Computed values

compound	space group	theory	remark	ΔH_mix relative to WAlO4 (Pmmm) and WInO4 (Pmmm) [meV atom⁻¹]
W2AlInO8	Pmmm	r2SCAN	doubtful: the cell and its end members may not have kept one structure	30.88